* SbVC2 in R3m, neutral V-on-Sb antisite, 28-atom cell: DFT (LDA) (remark: doubtful: the moment doesn't fit the electron count, so bands are partly filled on this k-mesh) total spin magnetic moment of the cell 1.126 Bohr magnetons, largest on-site spin moment 0.352 Bohr magnetons
* KSc3VP4 in P-43m, neutral V vacancy, 36-atom cell: DFT (LDA) mean outward relaxation of the nearest neighbours around the defect 0.118 Å, maximum host-atom displacement 0.171 Å